Simulation summary

single Pd atom adsorbed on a suspended h-BN monolayer by rev-vdW-DF2 (remark: the electrons may not be bound; the conduction band edge is a weakly bound state; such values missed their lab check) -> transition level below conduction band (0/-1) 0.32 eV
interstitial O in amorphous InGaZnO4 of low density (5.24 g/cm³), at a site where it rests at charge 0 as a peroxide ion, with O bonded to Ga at 1.91 Å, Ga at 1.95 Å, and O bonded to In at 2.17 Å by DD-PBE0 (remark: a learned potential made the glass; not checked against measurements, and a related check on crystals missed; one site in one model) -> transition level below conduction band (0/-2) 1.50 eV, transition level above valence band (0/-2) 2.34 eV
substitutional Cl on the O site in amorphous Ga-Zn-O (Ga:Zn = 5:1), site: O, original bonds: O–Ga 1.84 Å, O–Ga 1.92 Å, O–Ga 1.96 Å by DFT-HSE06 (remark: a learned potential made the glass; not checked against measurements; one site in one model) -> transition level below conduction band (+1/-1) -0.38 eV
fluorine substituting for oxygen in amorphous indium gallium zinc oxide (In:Ga:Zn = 1:4:1), oxygen position formerly bound to two zinc atoms at 1.96 and 1.98 Å, gallium at 2.02 Å and indium at 2.17 Å by DD-PBE0 (remark: a learned potential made the glass; not checked against measurements; one site in one model) -> transition level below conduction band (+1/-1) 0.21 eV
O vacancy in amorphous In–Ga–Zn–O with a cation ratio In:Ga:Zn of 4:1:1, sample #3, 174 atoms by DFT-HSE06 (remark: a learned potential made the glass; not checked against measurements; the RPA puts such levels lower in energy) -> transition level below conduction band (+2/0, between each charge's most stable site) -0.31 eV
nitrogen substituting for oxygen in amorphous indium gallium zinc oxide (In:Ga:Zn = 1:3:2), O site originally coordinated by two Ga at 1.86 and 1.89 Å and one In at 2.19 Å by HSE06 (relaxed in HSE06) (remark: a learned potential made the glass; not checked against measurements, and a related check on crystals missed; the RPA puts such levels lower in energy; one site in one model; includes a lasting rearrangement of the glass) -> transition level below conduction band (+1/-1) 1.28 eV
an O vacancy in amorphous In-Ga-Zn oxide (In:Ga:Zn = 10:1:1), mean over sites by HISS (remark: a learned potential made the glass; not checked against measurements; leaves out sites that trap nothing, so probably too deep for the whole film; some of its traps are shallow in r2SCAN, and may ionise in a larger cell) -> transition level below conduction band (+2/0) -0.24 eV, transition level below conduction band (+2/0, after any downhill hop at each charge) -0.44 eV, transition level below conduction band (+2/0, with both charges kept at one site) 0.04 eV
F on O's site in amorphous Ga-Zn oxide (Ga:Zn = 1:2), at an O site originally bonded to Ga at 1.82 Å, Zn at 1.92 Å, Zn at 1.99 Å by DFT-r2SCAN (remark: a learned potential made the glass; not checked against measurements; one site in one model; includes a lasting rearrangement of the glass) -> transition level below conduction band (+1/-1) -0.82 eV